Simulation summary

Formula & Symmetry & System & Theory & Calculated Eg [eV] \\
\hline
Ba3Fe2O8 & R-3m, no. 166 & - & DFT-HSE06 & 0.00 \\
Ti5In & Cmmm & (010) surface, 12.5 Å film & DFT-r2SCAN & 0.00 \\
NaLi3NpO5 & Cm, no. 8 & - & PBEsol+SOC & 0.57 \\
CoAl3 & P4_2/mnm, no. 136 & (100) surface, 6.2 Å thick layer & OFR2 & 0.00 \\
CoNiCu4 & Cm, no. 8 & (010) surface, 6.1 Å thick layer & DFT-HSE06 & 0.00 \\
Zr4FeGa & P4/mcc, no. 124 & (110) surface, 9.1 Å thick layer & DFT-HSE06 & 0.00 \\
RhSb & Pnma & (001) surface, 6.3 Å film & DFT-PBEsol & 0.00 \\
Zr2AlC & R-3m, no. 166 & (11-20) surface, 8.2 Å thick layer & DFT-HSE06 & 0.00 \\
ordered Hf0.8Ti0.2Zn & P4/mmm, no. 123 & (110) surface, 9.1 Å thick layer & HISS+SOC & 0.00 \\
Ru3Co & P6_3/mmc, no. 194 & (10-10) surface, 4.6 Å thick layer & PBEsol+DMFT & 0.00 \\
K2ThAu2Te4 & C2/m, no. 12 & (010) surface, 9.1 Å thick layer & DFT-PBEsol & 0.52 \\
Mo3S2SeTe3 & Cm, no. 8 & sheet, 2L & HISS & 1.16 \\